Simulation summary

## a free-standing (0001) film of 8 cation layers cut from layered hexagonal (P63/mmc) ZnO, indexed on a 3.4 × 3.4 × 4.4 Å cell, bare
r2SCAN+rVV10 results
remark: not checked against measurements
mean cation q_Bader (cation layer 1 from the surface, two-face average): 1.27 e
mean cation q_Bader (cation layer 2 from the surface, two-face average): 1.29 e
mean cation q_Bader (cation layer 3 from the surface, two-face average): 1.29 e
mean cation q_Bader (cation layer 4 from the surface, two-face average): 1.29 e

## vacuum-separated HfO2 (111) slab containing 5 cation planes and constructed from the non-centrosymmetric orthorhombic structure (space group Pca2_1), polar axis along c, 1×2 cell, OH⁻ added to the positive face and H⁺ to the negative face, 3 of each per 90 Å² cell
r2SCAN+rVV10 results
remark: not checked against measurements
⟨q_Bader⟩ of cations in cation layer 1 (numbered from the surface that P points to): 2.64 e
⟨q_Bader⟩ of cations in cation layer 2 (numbered from the surface that P points to): 2.66 e
⟨q_Bader⟩ of cations in cation layer 3 (numbered from the surface that P points to): 2.66 e
⟨q_Bader⟩ of cations in cation layer 4 (numbered from the surface that P points to): 2.66 e
⟨q_Bader⟩ of cations in cation layer 5 (numbered from the surface that P points to): 2.64 e

## Pbcn ZrO2 (011) slab in vacuum (7 cation layers), indexing cell: 5.0 × 5.6 × 5.2 Å, adsorbates: none
r2SCAN+rVV10 results
remark: not checked against measurements; the Pbcn crystal isn't quite a minimum; the film left that phase as it relaxed, and what it became depends on the search
mean cation q_Bader (cation layer 1 from the surface, two-face average): 2.58 e
mean cation q_Bader (cation layer 2 from the surface, two-face average): 2.66 e
mean cation q_Bader (cation layer 3 from the surface, two-face average): 2.68 e
mean cation q_Bader (cation layer 4 from the surface, two-face average): 2.67 e

## freestanding (100)-oriented monoclinic Hf0.5Zr0.5O2 (P21/c) thin film with a thickness of 4 cation layers, layered order with Hf and Zr each on every other plane, no surface passivation
r2SCAN+rVV10 results
remark: not checked against measurements
mean cation q_Bader (cation layer 1 from the surface, two-face average): 2.57 e
mean cation q_Bader (cation layer 2 from the surface, two-face average): 2.65 e

## freestanding (001)-oriented rutile TiO2 (P42/mnm) film 10 cation layers thick, double-sided adsorption, 2 NH3 per side per (2×2) cell of 84 Å²
r2SCAN+rVV10 results
remark: not checked against measurements
mean cation q_Bader (cation layer 1 from the surface, two-face average): 2.24 e
mean cation q_Bader (cation layer 2 from the surface, two-face average): 2.31 e
mean cation q_Bader (cation layer 3 from the surface, two-face average): 2.34 e
mean cation q_Bader (cation layer 4 from the surface, two-face average): 2.34 e
mean cation q_Bader (cation layer 5 from the surface, two-face average): 2.35 e

## free-standing wurtzite (P6_3mc) GaN(0001) slab with 4 cation layers, bare, faces named by its polarization as cut
r2SCAN+rVV10 results
remark: not checked against measurements; the film left that phase as it relaxed, and what it became depends on the search
⟨q_Bader⟩ of cations in cation layer 1 (numbered from the surface that P points to): 1.63 e
⟨q_Bader⟩ of cations in cation layer 2 (numbered from the surface that P points to): 1.66 e
⟨q_Bader⟩ of cations in cation layer 3 (numbered from the surface that P points to): 1.66 e
⟨q_Bader⟩ of cations in cation layer 4 (numbered from the surface that P points to): 1.63 e

## free-standing wurtzite (P6_3mc) AlN(10-10) slab with 5 cation layers, uncovered surfaces
r2SCAN+rVV10 results
remark: not checked against measurements
mean cation q_Bader (cation layer 1 from the surface, two-face average): 2.39 e
mean cation q_Bader (cation layer 2 from the surface, two-face average): 2.42 e
mean cation q_Bader (cation layer 3 from the surface, two-face average): 2.42 e

## free-standing α-Al2O3 in the corundum structure (R-3c, (01-12) slab, thickness = 8 cation layers), indexed with a = 4.8 Å, b = 4.8 Å, c = 13.0 Å, 1 × (O → 2 F) per 24 Å² surface cell on each side
r2SCAN+rVV10 results
remark: not checked against measurements
mean cation q_Bader (cation layer 1 from the surface, two-face average): 2.52 e
mean cation q_Bader (cation layer 2 from the surface, two-face average): 2.52 e
mean cation q_Bader (cation layer 3 from the surface, two-face average): 2.52 e
mean cation q_Bader (cation layer 4 from the surface, two-face average): 2.52 e